Simulation summary

Within r²SCAN+rVV10, the band of the symmetric N-H stretch of hydrogen-bonded NH2 bonded to Si (mixed with the antisymmetric N-H stretch of weakly hydrogen-bonded NH2 bonded to Si; one mode per cell) on amorphous Si3N4 with 4.3 NH2 and 4.3 NH per nm² (1.2 nm² cell) (remark: such values missed their lab check in r2SCAN+rVV10; one small patch, and a learned potential made the glass; rough for a hydrogen-bonded group) is found to have a ν_anh (Morse estimate) of 3359 cm^-1. Within r²SCAN+rVV10, the band of the O-H stretch of hydrogen-bonded OH bonded to Si (mixed with the C-H stretch of CH3 bonded to N; the 3rd highest in wavenumber of 3 such; one mode per cell) at the reacting site before the step O-H* + O-SiMe2(NMe2)* → (O)2SiMe2* + HNMe2 (earlier: SiMe2(NMe2)2 binds at O-H and loses NMe2 as HNMe2) on amorphous SiO2 with 4.1 OH per nm² (1.5 nm² cell) (remark: such values missed their lab check in r2SCAN+rVV10; one small patch, and a learned potential made the glass; rough for a hydrogen-bonded group) is found to have a ν_anh (Morse estimate) of 2728 cm^-1.